With r2SCAN, we obtain for a Co1 Re4 Si1(110) slab [I422] (non-spin-polarized) a workfunction of 4.69 eV. With r2SCAN, we obtain for B1 La1 Os2 Si2 [P4/mmm] a shear modulus of 116 GPa and an E-modulus of 288 GPa. Calculations on Co3 La1 Ni2 [Cmmm] with r2SCAN yield a net magnetization of 0.88 μB per atom. With r2SCAN, we obtain for Cd1 Ge1 Li2 [P-3m1] a density of 4.48 g cm⁻³, a ΔE vs. competing phases of -25 meV per atom, a cohesive energy E_c of 2.36 eV/atom and a DOS at the Fermi level of 0.08 per eV per atom. With DD-r²SCANH with spin-orbit coupling, we obtain for Cs1 S2 Y1 [P63/mmc] a DD-r2SCANH minimum direct gap minus fundamental gap of 0.67 eV. With HSE06, we obtain for As1 Cl1 Hg3 O4 [P213] a theoretical minimum direct band gap of 3.46 eV. With r2SCAN, we obtain for RbPdAuCl4 [C2/m] a formation enthalpy of -1.02 eV/atom. With r²SCAN+U, we obtain for Fe1 Li1 Mg1 O8 V2 [Cm] a formation enthalpy of -2.39 eV/atom.